monolayer of GeSe isostructural with SnS, at +4% biaxial strain, relaxed from a polar start by GGA-PBEsol (remark: not checked against measurements) → a_armchair 4.233 Å, lattice parameter (zigzag) 4.101 Å, separation of the two outermost atomic planes 2.55 Å, off-centre shift of the cations in the armchair direction 0.380 Å, 2D in-plane polarization Pin 328 pC/m, metal-ion effective charge averaged over its polar off-centering 4.7 e
monolayer of SnTe isostructural with SnS, relaxed from a polar start by LDA (remark: not checked against measurements; it has no polar well) → a_armchair 4.436 Å, lattice parameter (zigzag) 4.436 Å, separation of the two outermost atomic planes 3.12 Å, off-centre shift of the cations in the armchair direction 0.001 Å